Simulation summary

α-TiNBr (space group Pmmn, orthorhombic), +0.75% (001) biaxial strain
functional: DFT (LDA)
harmonic mean of the directional hole effective masses: 0.216 m_0
E_strain: 1.485 meV per atom
mean in-plane stress σ∥ (positive = tensile): 1.837 GPa

Be3MgO4 (space group I-42m), -1.5% biaxial strain in the (100) plane, other dimensions held
functional: DFT-PBE
E_strain: 4.976 meV per atom
mean in-plane stress σ∥ (positive = tensile): -6.304 GPa